Calculations on the reaction In-O + NH3 → In-NH2 + H-O of one molecule with one In-O bond in amorphous In2O3 (at one 2.24 Å bond picked as typical, with the attacked In bonded to 6 O, and the leaving O to 4 In at angles of 99°, 100° and 103° to the bond) with r2SCAN+rVV10 (remark: a learned potential made the glass; other bonds change too; the attacked bond doesn't fully break; includes a lasting rearrangement of the glass) yield a ZPVE contribution to the reaction energy ΔEr (w.r.t. the gas-phase reactant and guest-free glass) of 0.11 eV.
With r2SCAN+rVV10, we obtain for the etch step *GeF2 + *O + HF(g) + HF(g) → *GeF2-F + *O-H + HF(g) (HF splitting its H-F bond over GeF2 and O, with a second HF as the proton's relay) on fluorinated rutile GeO2(110), with 5.6 terminal F and 5.6 bridging F per nm² (at a site with one Ge that starts bonded to O at 1.84, O at 1.84, O at 1.86, O at 1.86, F at 1.92 and F at 1.92 Å, 1.07 nm² cell) (remark: other bonds change too; sensitive to the slab's thickness; the product isn't quite the equation's) a ΔZPE of reaction (isolated reactants to isolated products) of 0.15 eV.